Simulation summary

BaLu$_2$Hf$_4$S$_{12}$ (#2); r2SCAN+rVV10; magnetic moment: 0.00 μB per atom
ZnInAlO$_4$ (#63), (110) face; band alignment (HSE06, as a correction to r2SCAN); barrier for electrons from GaN by HSE06: -0.55 eV; barrier for holes from GaN by HSE06: 0.70 eV; limiting barrier from GaN by HSE06 at the most stable face: -0.55 eV
Rb2Li2BaNiAs2S2 (Pmma); r2SCANh; calculated band gap: 1.24 eV
Cs$_2$Cu$_4$ScReTe$_4$Se$_4$ (#5), (100) face; r2SCAN meta-GGA; surface energy: 0.24 J/m²
Tm$_2$RhGe$_2$ (#12); r2SCAN meta-GGA; volume: 19.7 Å³ per atom
Tm$_5$Ru$_2$ (#15), (110) face; r2SCAN meta-GGA; work function: 3.02 eV
Ba$_5$Ir$_2$O$_{12}$ (#166); r2SCAN meta-GGA; shear modulus: 39 GPa; Young's modulus: 100 GPa
Na$_{23}$In(CN$_2$)$_{12}$ (#8); r2SCAN meta-GGA; formation energy: -0.54 eV per atom
Ca$_3$Sc$_8$In$_3$S$_{16}$ (#166), (0001) face; r2SCAN meta-GGA; work function: 3.55 eV
BiMo$_2$O$_7$(O$_3$) (#11); r2SCAN+rVV10; exfoliation energy: 27.9 meV/Å²; exfoliation energy without the dispersion term: 13.4 meV/Å²
Fe2Pd3 (R-3m); r2SCAN meta-GGA; volume: 14.0 Å³ per atom
CsAgTe (C2/m); r2SCAN+rVV10; bulk modulus: 19 GPa
silver(I) disulfate (#15); G0W0@r2SCAN (with r2SCAN's spin-orbit coupling added); calculated least direct gap by G0W0 with spin-orbit coupling: 5.64 eV; calculated excess of the least direct gap over the band gap by G0W0 with spin-orbit coupling: 0.19 eV
palladium ditelluride (#164); rev-vdW-DF2, with faces that a learned potential relaxed and DFT didn't; formation energy of a 5 nm particle, from slabs that a learned potential relaxed and DFT didn't: -0.215 eV per atom
Pt$_6$CuPb (#225); r2SCAN+rVV10; volume: 15.6 Å³ per atom
TlV4Se5S3 (Cm); r2SCAN meta-GGA; shear modulus: 13 GPa; Young's modulus: 34 GPa
Y$_2$RuTe$_2$ (#164), (12$\bar{3}$2) face; r2SCAN+rVV10 (remark: perhaps lowered by a distortion); surface energy: 0.46 J/m²
SrMgTe$_2$ (#14); r2SCAN+rVV10; bulk modulus: 23 GPa
MgZnSi$_2$N$_4$ (#7), (210) face; r2SCAN+rVV10; surface energy: 2.51 J/m²
Bi$_2$ZnO$_4$ (#14); r2SCAN+rVV10; shear modulus: 24 GPa; Young's modulus: 63 GPa
CuAu-I InAlAs$_2$; r2SCAN meta-GGA; electronic permittivity by r2SCAN: 9.89
Au$_2$AsP$_2$ (#12), (001) face; r2SCAN meta-GGA; surface energy: 0.83 J/m²
Ti$_3$ON (#161); r2SCAN+rVV10; shear modulus: 130 GPa; Young's modulus: 329 GPa
Zn$_{20}$Al$_{19}$As$_{18}$P$_3$S$_{20}$ (#8); r2SCANh; volume: 21.1 Å³ per atom
KSnP (#160), (11$\bar{2}$0) face, slab: large; the study of adsorption in HSE06+D4 (starting from r2SCAN's structures); adsorption energy of H by HSE06+D4: -0.80 eV
GeAs$_2$O$_7$ (#14); r2SCAN+rVV10; formation energy: -1.45 eV per atom
Ti2FeZn2 (I4/mmm), (001) surface; r2SCAN meta-GGA; surface energy: 1.29 J/m²
B20 osmium monosilicide, (201) face; r2SCAN meta-GGA; surface energy: 2.42 J/m²
V2W3Hg (P4/nmm); r2SCAN meta-GGA (remark: the magnetic order is undecided); largest atomic moment: 1.51 μB; magnetisation: 0.00 T; size of the spin polarisation at Fermi level: 0.00 %; lead of parallel spins over the best other order: -2 meV per magnetic atom
Ag3PTe4 (Pmn21); r2SCAN+rVV10; shear modulus: 12 GPa; Young's modulus: 33 GPa
Tl$_2$VF$_7$ (#227); HSE06 hybrid DFT; calculated least direct gap: 2.10 eV
tantalum(V) oxide (#131); r2SCAN meta-GGA; formation energy: -3.08 eV per atom; vs experiment: Ta2O5 (phase not stated): formation enthalpy -2090 kJ/mol (298 K)